First-principles data

Within DFT (PBEsol), Vac_{Sr}[0] in monoclinic SrHOI (space group C2/m, No. 12) (32-atom simulation cell) (remark: doubtful: the moment doesn't fit the electron count, so bands are partly filled on this k-mesh) is found to have a total spin magnetic moment of the cell of 1.305 Bohr magnetons and a maximum site-projected spin moment of 0.486 Bohr magnetons.
Br_{N} in β-GaN (1/16 substitution) was studied in DFT (PBEsol) (remark: doubtful: the moment doesn't fit the electron count, so bands are partly filled on this k-mesh), where its total spin magnetic moment of the cell equals 0.518 Bohr magnetons and its maximum site-projected spin moment equals 0.016 Bohr magnetons.
Within DFT-LDA, W_{Cu} in delafossite CuYO2 (space group R-3m, No. 166) (1/13 substitution) is found to have a total spin magnetic moment of the cell of 1 Bohr magnetons and a maximum site-projected spin moment of 0.534 Bohr magnetons.
Au substituting for Mg (site 2 of 2) in clinopyroxene MgGeO3 (space group C2/c) (25% Au) was studied in mBJ, where its total spin magnetic moment of the cell equals 1 Bohr magnetons and its maximum site-projected spin moment equals 0.590 Bohr magnetons.
Within PBEsol0, Ag_{Sr} in tetragonal HfSrO3 (space group I4/mcm, No. 140) (1/6 substitution) (remark: doubtful) is found to have a total spin magnetic moment of the cell of 0.500 Bohr magnetons and a maximum site-projected spin moment of 0.087 Bohr magnetons.
Within WC, Bi_{Se} in zinc-blende MgSe (space group F-43m, No. 216) (1/27 substitution) is found to have a total spin magnetic moment of the cell of 1 Bohr magnetons and a maximum site-projected spin moment of 0.533 Bohr magnetons.
Te_{Br} (4-fold site) in monoclinic ordered Cs0.4Li0.6Br (space group C2/m, No. 12) (1/15 substitution) was studied in DFT (PBEsol), where its total spin magnetic moment of the cell equals 1 Bohr magnetons and its maximum site-projected spin moment equals 0.307 Bohr magnetons.
Within DFT-LDA, S_{O} in tetragonal cesium rubidium iridium oxide (CsRb2IrO4) (space group I-4m2, No. 119) (1/16 substitution) is found to have a total spin magnetic moment of the cell of 8 Bohr magnetons and a maximum site-projected spin moment of 0.920 Bohr magnetons.
In substituting for Sn (site 1 of 2) in TiSn2PtSe8 (space group P3m1) (1 in 6) was studied in r2SCAN+rVV10 (remark: doubtful), where its total spin magnetic moment of the cell equals 0.085 Bohr magnetons and its maximum site-projected spin moment equals 0.032 Bohr magnetons.
Within DD-RSH-CAM, vanadium incorporated on the Zr sublattice in orthorhombic potassium silver zirconium telluride (K2Ag2ZrTe4) (space group C222, No. 21) (1/4 substitution) is found to have a total spin magnetic moment of the cell of 1 Bohr magnetons and a maximum site-projected spin moment of 1.857 Bohr magnetons.
Within HSE06+D3(BJ), P substituting for Se (site 5 of 7) in V2Sn2SSe7 (space group Cm) (7.14% P) is found to have a total spin magnetic moment of the cell of 3.619 Bohr magnetons and a maximum site-projected spin moment of 1.500 Bohr magnetons.
Within N12, Vac_{Te}[0] (site 1 of 2) in monoclinic CuBa2TeO6 (space group C2/m, No. 12) (40-atom simulation cell) (remark: doubtful: the moment doesn't fit the electron count, so bands are partly filled on this k-mesh) is found to have a total spin magnetic moment of the cell of 1.891 Bohr magnetons and a maximum site-projected spin moment of 0.480 Bohr magnetons.
Ir_{Mg} in rhombohedral La2MgGeO6 (space group R-3, No. 148) (1/4 substitution) was studied in AM05, where its total spin magnetic moment of the cell equals 1 Bohr magnetons and its maximum site-projected spin moment equals 0.627 Bohr magnetons.
Within DFT-LDA, Ta_{Y} in orthorhombic yttrium aluminum oxide (YAlO3) (space group Pnma, No. 62) (1/8 substitution) is found to have a total spin magnetic moment of the cell of 2 Bohr magnetons and a maximum site-projected spin moment of 1.326 Bohr magnetons.
Ni_{Pd} in L12 Pd3V (1/24 substitution) was studied in r2SCAN+rVV10 (remark: doubtful), where its total spin magnetic moment of the cell equals 10.55 Bohr magnetons.
Cl_{O} (3-fold site) in a sheet of MnTeMoO6 (1/24 substitution) was studied in optPBE-vdW (remark: not the ground state), where its total spin magnetic moment of the cell equals 21 Bohr magnetons and its maximum site-projected spin moment equals 4.445 Bohr magnetons.